DFT results

Task: estimate the DFT-r2SCAN result for SrNiPd4 [P-6m2, No. 187].
Answer: formation energy -0.30 eV per atom